Simulation summary

[DFT-PBE] Sc2InAlN4 [C2/m], (010) surface, 4.8 Å film: ionization potential = 3.83 eV
[PBE+D3] Ga2AlAs3 [P3m1], (11-20) surface, 8.0 Å film: ionization potential = 5.10 eV
[HSEsol] ScCu2InO4 [C2/m, no. 12], (010) surface plane, film thickness 6.5 Å: ionization potential = 5.42 eV
[PBE0@PBE] GaP [R-3m, no. 166], (11-20) surface plane, film thickness 3.9 Å: ionization potential = 5.78 eV [measured: GaP (F-43m): ionisation energy = 6.01 eV]